Simulation summary

Compound	Case	Method	Remark	Result
Na on Ni's site in amorphous Ni55W45	mean over sites	RPBE on r2SCAN geometries	not checked against measurements; a learned potential made the glass; only 1 site gave a value; sites were chosen for an easy hop of the host's atom	solute–vacancy binding energy for an adjacent Ni vacancy (positive = attraction) -0.51 eV
substitutional Sn on the Ni site in amorphous Ni60Nb40	site-averaged	RPBE on r2SCAN geometries	not checked against measurements; a learned potential made the glass; only 1 site gave a value; sites were chosen for an easy hop of the host's atom	solute–vacancy binding energy for an adjacent Ni vacancy (positive = attraction) 0.28 eV; migration energy for exchange with a neighbouring Ni vacancy 0.07 eV